Simulation summary

Crystal	Space group	Case	Method	Remark	Result
Heusler ScNi2Sn	Fm-3m	-	PBEsol+SOC	-	superconducting gap 0.12 meV; London penetration depth 61 nm; coherence length 420 nm; Sommerfeld coefficient with phonon enhancement 8.9 mJ/(K² mol of formula units); states of both spins at Fermi level 0.63 per eV per atom; plasma energy 3.9 eV
C11b WSi2	-	-	HSE06+SOC	-	undoped Seebeck coefficient (a, 300 K) 4 μV/K; undoped Seebeck coefficient (a, 600 K) 9 μV/K; undoped Seebeck coefficient (a, 900 K) 14 μV/K; undoped Seebeck coefficient (c, 300 K) -8 μV/K; undoped Seebeck coefficient (c, 600 K) -15 μV/K; undoped Seebeck coefficient (c, 900 K) -23 μV/K
mückeite (BiCuNiS3)	-	at 600 K	r²SCAN	-	lattice thermal conductivity 1.2 W/(m K); isotopically pure lattice thermal conductivity 1.2 W/(m K); lattice thermal conductivity in 100 nm grains 0.86 W/(m K); lattice thermal diffusivity 0.56 mm²/s; isochoric heat capacity 2.12 MJ/(m³ K); heat capacity weighted anharmonic linewidth percent of frequency 4.4
β-HgB4O7	-	-	r²SCAN	without LO-TO splitting	highest zone-center phonon frequency 1309 cm-1